DFT results

compound	symmetry	system	functional	remark	formation energy from the elements [eV per atom]	measured
trigonal Hf$_2$ZrO$_6$	#164	-	r²SCAN	doubtful: it includes the strain energy of another functional's geometry	-3.81	-
monoclinic LiMnZr$_2$F$_{11}$	#12	-	PBE+U	-	-3.79	-
cubic SrSbO$_3$	#221	-	SevenNet-l3i5 (machine-learned potential)	-	-1.95	-
tetragonal Pb$_2$SnTiO$_6$	#123	-	GGA-PBE	-	-1.79	-
monoclinic Sn$_3$GeSi$_2$N$_8$	#6	-	r²SCAN	doubtful: two programs disagree under PBEsol	-0.29	-
tetragonal LaTiSi	#109	-	MACE-MPA-0 (machine-learned potential)	-	-0.32	-
tetragonal Ba$_2$ZrTiO$_6$	#123	-	DFT-LDA	doubtful: it includes the strain energy of another functional's geometry	-3.54	-
cristobalite-type germania	#92	-	GGA-PBE	-	-1.56	GeO2 (amorphous): formation enthalpy = -128.3 kcal/mol (298 K, glass)
cubic BaSrRu$_2$O$_6$	#225	-	SevenNet-0 (machine-learned potential)	-	-1.76	-
monoclinic Hf$_2$ZrCN$_2$	#6	-	GGA-PBE	doubtful: it includes the strain energy of another functional's geometry	-1.52	-
tetragonal Mn$_3$Al	#139	-	GGA-PBEsol	-	-0.10	-
orthorhombic TiNbAl$_4$	#38	-	GGA-PBEsol	-	-0.39	-
cubic ZnMn$_2$S$_4$	#227	-	revPBE	doubtful: it includes the strain energy of another functional's geometry	-0.50	-
tetragonal Fe$_2$Pt$_3$Ni$_3$	#115	-	PET-OMat-S (machine-learned potential)	-	-0.19	-
trigonal TaWMoN$_3$	#156	-	GGA-PBEsol	-	-0.71	-
orthorhombic Ge$_7$Sn	#38	-	GGA-PBEsol	-	0.03	-
ZnCdCo4O8	F-43m	-	GGA-PBE	-	-1.13	-
cubic CuAlCr$_4$S$_8$	#216	-	rSCAN	doubtful: it includes the strain energy of another functional's geometry	-1.06	-
trigonal Mo$_2$Ta$_2$S$_7$Se	#156	-	MACE-MPA-0 (machine-learned potential)	doubtful: it includes the strain energy of another functional's geometry	-0.89	-
orthorhombic Ba$_2$SrZr$_3$O$_9$	#25	-	GGA-PBE	-	-3.27	-
NaCsGeF6	F-43m	-	PET-MAD-S 1.6 (machine-learned potential)	-	-2.94	-
Mg2SnO3	Immm	-	GGA-PBEsol	doubtful: it includes the strain energy of another functional's geometry	-2.06	-
monoclinic AlGaNAs	#8	Cm site ordering, fraction of unlike pairs = 56%	r²SCAN+rVV10	doubtful: it includes the strain energy of another functional's geometry	-0.46	-
tetragonal Ho$_7$Co$_4$InGe$_{12}$	#83	-	GGA-PBE	-	-0.68	-